Calculated properties

We ran DD-r2SCAN on the (Ge_Si–Li_i) defect complex in alpha-quartz SiO2 (in its lowest form at each charge) (remark: not checked against measurements) and found that its lowest principal value of the elastic dipole tensor for q = -1, EF = E_VBM (positive = expansive) is 1.3 eV, its second-largest principal value of the elastic dipole tensor Pij at q = -1 with the Fermi level at the valence band edge (positive sign for expansion) is 8.4 eV and its maximum eigenvalue of the elastic dipole tensor Pij for q = -1 and EF = E_VBM (positive = expansive) is 15.1 eV.
We ran r2SCAN+rVV10 on rev-vdW-DF2 geometries on an ordered monolayer of the phosphonic acid C6H7O3P (R-PO(OH)2 → RPO3H* + ½ H2, R = phenyl) on adsorbate-free Nb(110) surface (3.72 molecules per nm², 2 per cell) (remark: not checked against measurements) and found that its Φ_bare is 4.67 eV.
When the close-packed B-type step (triangular microfacet) on the (111) surface of Pt (space group Fm-3m) (unreconstructed, one layer high) is calculated with PBEsol (remark: the same calculation in r2SCAN+rVV10 missed its lab check), the step formation energy β per unit length extrapolated to infinite terrace width from 5.6–15.2 Å wide terraces is 97.9 meV/Å.
When the aqueous cleavage of the Si-H bond of SiH(NH2)2-H (a cluster model of hydrogen-rich nitride or polysilazane) by HF (3 further explicit waters, etchant at 1 mol/L, associative path) is calculated with DLPNO-CCSD(T)/CBS//B3LYP-D4 plus ωB97M-V/SMD solvation (remark: this method missed its lab check; probably overstates the barrier, as another protonated group would leave first), the activation free energy at 25 °C (largest rise from the reactants or any earlier minimum) is 90.0 kJ mol⁻¹ and the log10 of the per-bond transition state theory rate in s⁻¹ at 25 °C in 1 M etchant is -3.0.
We ran G0W0@ωB97X-D3(BJ)//ωB97X-D3(BJ) on gaseous PtCl4 (name: platinum tetrachloride) (remark: not checked against measurements) and found that its BE of occupied level 13 (levels counted from the highest, degeneracies grouped) is 14.9 eV, its BE of occupied level 14 (levels counted from the highest, degeneracies grouped) is 15.4 eV, its BE of occupied level 15 (levels counted from the highest, degeneracies grouped) is 15.8 eV, its BE of occupied level 16 (levels counted from the highest, degeneracies grouped) is 15.8 eV, its BE of occupied level 17 (levels counted from the highest, degeneracies grouped) is 15.8 eV and its BE of occupied level 18 (levels counted from the highest, degeneracies grouped) is 16.2 eV.
When HCO adsorbed on Ru(0001) precovered with 1.3 (Cp) per nm² (1.59 nm² cell) is calculated with RPBE//rev-vdW-DF2 (remark: the same calculation in rev-vdW-DF2 missed its lab check on clean surfaces; an adsorbed state may be short-lived; the clean surface's cell may differ in width), the ΔΔE_ads vs. clean surface (positive = weaker binding) is -0.04 eV.
We ran LC-ωPBE-D3(BJ)/SMD//B3LYP-D4 with no outer waters on the aqueous conversion of [Zn(C2H3O2)3(H2O)3]⁻ (octahedral, singlet, ligand bound by 3 carboxyl O) to [Zn(C2H3O2)3(H2O)2]⁻ (trigonal bipyramidal, singlet, ligand bound by 3 carboxyl O) (balanced by liquid water; ligand, in any protonation state: acetate) (remark: not checked against measurements) and found that its ΔG° at 25 °C is -16.1 kJ mol⁻¹.
We ran PBEsol ΔSCF on r2SCAN+rVV10 geometries on a Hf atom (in a molecule with no bond to the surface; bonded to 3 N and 5 C) of intact adsorbed HfCp(NMe2)3 on bare MgO (100) substrate (coverage 0.71 per nm²) (remark: its lab check passed, but had no case like this; its calibration, in a metal, may not carry over; less sure for a transition metal in a compound) and found that its BE(Hf 4f7/2) relative to E_vac of the surface prior to adsorption (single-line experimental calibration) is 20.55 eV.
We ran RPBE//rev-vdW-DF2 on Si2H6 adsorbed on Si-terminated Mo3Si(110) precovered with 5.9 I per nm² (1.35 nm² cell) (remark: the same calculation in rev-vdW-DF2 missed its lab check on clean surfaces; it may split as it lands; an adsorbate has partly split; it binds differently on the clean surface) and found that its ΔΔE_ads vs. clean surface (positive = weaker binding) is 0.97 eV.
When the 11 O atoms (those within 4 Å of the defect) at an O vacancy holding one H (charge +1; as H on metal; the missing O was bonded to 2 Ga and 2 Zn; nearest metals Ga at 1.8 Å, Ga at 1.9 Å, Zn at 2.5 Å, Zn at 2.7 Å and Zn at 3.3 Å) in amorphous 1:1:4 indium-gallium-zinc oxide is calculated with r2SCAN (remark: not checked against measurements; a learned potential made the glass; includes a lasting rearrangement of the glass; without the cell's charged background, about 0.2 eV higher per unit of positive charge), the mean O 1s binding energy shift in the initial-state approximation, relative to the same atoms without the defect is 0.09 eV.
When SiH2I/CoSi(100) (Co/Si termination, acac precoverage 2.6 × 10¹⁴ cm⁻²) (1.56 nm² cell, acac: acetylacetonate) is calculated with optB88-vdW//rev-vdW-DF2 (remark: the same calculation in rev-vdW-DF2 missed its lab check on clean surfaces; the clean surface's cell may differ in width), the ΔΔE_ads vs. clean surface (positive = weaker binding) is 1.14 eV.
When Ag/Rh(111) (single adatom, 1.5% biaxial tensile strain) is calculated with r2SCAN+rVV10 (remark: not checked against measurements; the slab's magnetism may be an artefact), the minimum activation energy for surface diffusion by hopping is 0.090 eV.
We ran r2SCAN on an isolated La atom dissolved in low-density a-SiO2 (charge 0, mean over cells' lowest sites) (remark: this method missed its lab check; the glass is a bond-switching model) and found that its shortest La–X distance (X = any atom) is 2.16 angstrom.
When a Si dangling bond (backed by two Si and one Ge, a model of the Pb1 centre) near the interface of SiO2/Si0.75Ge0.25(001) strained to Si (1.0 Å into the Si0.75Ge0.25 from interface 1, total charge -1, reaction: Si-H → bare Si + H in a nearby bond) is calculated with r2SCAN + harmonic transition-state theory (remark: one path at one site in one model; the products have a lower arrangement; only H's modes are counted; no tunnelling; the same calculation in HSE06 missed its lab check), the hydrogen-to-deuterium isotope effect on the backward reaction rate at 125 °C is 1.9 and the hydrogen-to-deuterium isotope effect on the backward reaction rate at 400 °C is 1.6.
When As at a Si site of the coincidence interface joining the (110) face of tetragonal MoSi2 to the (110) face of bcc Ta (one solute atom per 1.06 nm², matched at 3:7 surface cells, rotated by 24.7°, Ta strained by 1.4% and -3.1%) is calculated with RPBE (remark: not checked against measurements; an idealized interface, with no sites tried inside the Ta), the energy change on moving the solute from a substitutional site in bulk MoSi2 to the most stable segregation site is -0.39 eV.
We ran r2SCAN+rVV10 on rescaled PBEsol geometries on the Mn impurity on the (111) surface of Ir (space group Fm-3m) (unreconstructed, with the B step (close-packed, with a triangular microfacet), on the vicinal (332) surface with terraces 12.5 Å wide, one Mn per 8.1 Å of step, with Mn in place of a top-layer Ir atom in the terrace's middle) and found that its Mn magnetic moment is 3.9 μ_B.
We ran r2SCAN on the (F_O–N_O) defect complex in hexagonal La2O3 (charge 0, at a 6-fold site of O and a 4-fold site of O, Cs symmetry, atom: the defect's F, with 6 La, 5 O and 1 N as neighbours) and found that its largest eigenvalue of the on-site force-constant matrix (all other atoms held fixed) is 3.53 eV/Å², its on-site IFC (intermediate axis, other atoms fixed) is 2.74 eV/Å² and its on-site IFC (softest axis, other atoms fixed) is 2.53 eV/Å².
We ran CCSD(T)//ωB97X-D3(BJ) on dissociative electron ionisation of an isolated Ni(CO)3(NH3) molecule into Ni(CO)3⁺, neutral NH3 and 2 outgoing electrons (remark: not checked against measurements; a large triples correction) and found that its thermochemical reaction threshold ΔE(0 K) is 9.00 eV.
When the reaction N2H4* → NH2NH* + H* on Mo(110) precovered with 1.1 PhMe per nm² (1.75 nm² cell) is calculated with rev-vdW-DF2 (remark: this method missed its lab check on clean surfaces' barriers; the clean surface's cell may differ in width), the change in transition-state energy from the clean surface, with both energies relative to the gas is 0.13 eV.
We ran PBEsol on r2SCAN geometries on solute Cd atoms in TaC (space group Fm-3m) (rich limits set by the pure elements or spontaneous vacancies, ignoring other compounds) (remark: not checked against measurements) and found that its equilibrium activation energy for diffusion by the interstitial mechanism, relative to its most stable site (Ta-rich limit) is 10.58 eV and its equilibrium activation energy for diffusion by the interstitial mechanism, relative to its most stable site (C-rich limit) is 11.01 eV.
We ran ωB97M-V/SMD//B3LYP-D4 on NH2O⁻-induced splitting of SiH(OH)2-GeH3 (SiGe model cluster) at its Si–Ge bond under aqueous conditions (3 further explicit waters, etchant at 1 mol/L, associative path) (remark: this method missed its lab check) and found that its ΔE_elec of the product complex vs. separated reactants is -167.7 kJ mol⁻¹.
We ran r2SCAN with semicore states on an O atom (bonded to 1 In and 2 Ga at 1.87 to 2.12 Å) in amorphous In-Ga mixed oxide with a molar In-to-Ga ratio of 1:2 (defect-free, quenched sample 8) (remark: such values missed their lab check; a learned potential made the glass) and found that its ¹⁷O QCC (C_Q) is 5.18 MHz.
We ran HSE06 on P on Si's site next to a vacancy of N in β-Si3N4 (space group P63/m) (on the N site with 3 Si neighbours at a mean 1.74 Å, net spin 0 μB at charge -2 and 1 μB at charge -3) (remark: it has rearranged away from the named sites; such barriers missed their lab check, and real ones can be far lower) and found that its classical electron capture barrier at charge -2 from the configuration coordinate diagram is 0.01 eV and its Marcus barrier for electron capture in charge state -2 is 0.01 eV.
When the reaction SiH3(NiPr2) → SiH3* + NiPr2* (dissociative adsorption) on clean m-ZrO2(-111) (1.33 nm² cell) is calculated with RPBE//r2SCAN+rVV10 (remark: not checked against measurements), the adsorption energy E_ads of the reactant (negative = exothermic) is 1.02 eV, the energy of reaction from isolated reactants to product is 1.01 eV and the reaction energy from the separated reactants to the product, at the best site found is 0.37 eV.